one Li atom on free-standing pristine hexagonal bilayer SiO2, where it lands, in a periodic sheet of 84 atoms by r2SCAN+rVV10 -> highest filled level relative to the vacuum (on the atom's side) -2.52 eV, lowest empty level relative to the vacuum (on the atom's side) -2.15 eV
Br/Ir(111) with 15.7 Br atoms nm⁻² adsorbed on the originally clean surface, reaction HBr(g) → Br(surface) + 1/2 H2(g), A = 0.76 nm² per surface cell by RPBE//r2SCAN+rVV10 (remark: r2SCAN+rVV10 missed its lab check; a rebuilt layer, which a real surface needn't reach) -> mean reaction energy (from zero up to this coverage) 0.04 eV
hexagonal RuScSi, r2SCAN-relaxed structure by HSE06 + Boltzmann transport with a constant relaxation time (remark: the same calculation in r2SCAN missed its lab check on Hall coefficients for a constant mean free path; the mean Hall coefficient's sign depends on the scattering that is assumed; so anisotropic that a polycrystal's value can lie far from the mean; numerically unsure, as it hardly conducts in one direction) -> ordinary weak-field Hall coefficient at 295 K (negative if electron-like) (field along a) 6.16 ×10⁻¹⁰ m³/C, ordinary weak-field Hall coefficient at 295 K (negative if electron-like) (field along c) 35.3 ×10⁻¹⁰ m³/C, ordinary weak-field Hall coefficient at 295 K (negative if electron-like) (averaged over directions) 15.9 ×10⁻¹⁰ m³/C
(43-72) twin boundary in hcp Ru by RPBE (remark: not checked against measurements) -> work of separation 4.27 J/m²
CO adsorption on Si(100)-2×1 with a single H on each atom of every dimer, coverage 0.85 per nm², reacted: its C on 2 Si, inserted into a surface bond, and in the surface 1 Si-Si bond opened by ωB97M-V//r2SCAN+rVV10 (remark: not checked against measurements; other products may be lower) -> reactive adsorption energy from the gas (negative if exothermic) 0.07 eV
the aqueous cleavage of the Ge-H bond of GeH(GeH3)(OH)-H (a cluster model of germanium) by F⁻, 3 further explicit waters, etchant at 1 mol/L, associative path by r2SCAN-D4/SMD//B3LYP-D4 (remark: this method missed its lab check) -> Gibbs energy of the reactant complex relative to the separated reactants (25 °C) 22.6 kJ/mol, Gibbs energy of the first transition state relative to the separated reactants (Ge-F forms, 25 °C) 104.9 kJ/mol, Gibbs energy of the first intermediate relative to the separated reactants (adduct, 25 °C) 58.0 kJ/mol, Gibbs energy of the second intermediate relative to the separated reactants (with the bond broken and a new group on the center, 25 °C) 128.7 kJ/mol, Gibbs energy of the product complex relative to the separated reactants (25 °C) 21.9 kJ/mol
Ba-substituted polar orthorhombic ZrO2 with Ba on 3.12% of cation sites and 1.56% of the O sites vacant to compensate it, (001)-oriented film, ε = -2% (biaxial), one Zr31BaO63 special quasirandom structure, monodomain, x1 along the long cell axis, x3 along P referenced to fluorite by r²SCAN (remark: not checked against measurements) -> elastic constant C44 87 GPa, elastic constant C55 89 GPa, elastic constant C66 127 GPa
gas-phase ion-pair formation e⁻ + SiF4(thf) → SiF3(thf)⁺ + F⁻ + e⁻, thf: tetrahydrofuran by B2GP-PLYP-D3(BJ)//ωB97X-D3(BJ) (remark: not checked against measurements) -> thermochemical threshold energy at 0 K 8.35 eV